Computed values

B1 Mg3 N3 (P4/mmm, #123)
functional: r²SCAN
E_form: -0.99 eV/atom

tin selenide Sn2Se3 (Pnma, #62)
functional: LDA
remark: doubtful: it includes the strain energy of another functional's geometry
E_form: -0.38 eV/atom

Au5Ag intermetallic (P-62m, #189)
functional: TM
remark: doubtful: it includes the strain energy of another functional's geometry
E_form: -0.02 eV/atom

lanthanum copper germanide LaCu3Ge2 (P6_3/mmc, #194)
functional: PBEsol
E_form: -0.40 eV/atom

ordered RhAl0.125Ga0.875 (R3, #146)
functional: PET-OMAD-S+D3(BJ) (machine-learned potential)
E_form: -0.70 eV/atom

Sr2NiCu intermetallic (P6_3/mmc, #194)
functional: r2SCAN+rVV10
E_form: -0.02 eV/atom

As4 Au2 Ba2 Sr1 Zn2 (C2/m, #12)
functional: PBEsol
E_form: -0.79 eV/atom

NbRhNi intermetallic (Amm2, #38)
functional: mBEEF
remark: doubtful: it includes the strain energy of another functional's geometry
E_form: -0.39 eV/atom

cobalt nickel boride Co3NiB4 (Cm, #8)
functional: r²SCAN
E_form: -0.28 eV/atom

CaEuPBr (P2/m)
functional: PBEsol
E_form: -1.65 eV/atom

PdAu4Al (Amm2)
functional: PBEsol
E_form: -0.28 eV/atom

Cd3HgS2Se2 (R3m)
functional: PBEsol
E_form: -0.49 eV/atom

Mg3NiPd2Ga3 intermetallic (P-62m, #189)
functional: HSE06
remark: doubtful: it includes the strain energy of another functional's geometry
E_form: -0.58 eV/atom

F1 Se1 Tl3 (P2_1/m, #11)
functional: BEEF-vdW
remark: doubtful: it includes the strain energy of another functional's geometry
E_form: -0.93 eV/atom

silver fluoride AgF2 (I4/mcm, #140)
functional: r2SCAN+SOC
E_form: -1.31 eV/atom
experimental value: AgF2 (Pbca): formation enthalpy = -86 kcal/mol (298 K)

Zr2AgIn intermetallic (P4/mmm, #123)
functional: HSE06
remark: doubtful: it includes the strain energy of another functional's geometry
E_form: -0.19 eV/atom

ordered La2Cu4GeSb0.5P2.5 (Fmm2, #42)
functional: r2SCAN+SOC
remark: doubtful: it includes the strain energy of another functional's geometry
E_form: -0.74 eV/atom

Ta11NbCr4 (Pm-3m)
functional: PET-OMat-S (machine-learned potential)
E_form: 0.08 eV/atom

ordered Cd0.5Hg0.5Ge0.5Si0.5P2 (I-4, #82)
functional: HSE06
E_form: -0.14 eV/atom

Y2ScZn intermetallic (P4mm, #99)
functional: PET-OMAD-S (machine-learned potential)
E_form: -0.15 eV/atom

CuIn2AsS2 (I-4m2)
functional: PBEsol
E_form: -0.38 eV/atom

As1 In1 Se1 Zn1 (R3m, #160)
functional: PET-MAD-S 1.6+D3(BJ) (machine-learned potential)
E_form: -0.56 eV/atom

Sc2SiSe (R-3m)
functional: r²SCAN
E_form: -1.34 eV/atom

rubidium sodium selenide RbNaSe (P4/nmm, #129)
functional: HSE06
E_form: -1.20 eV/atom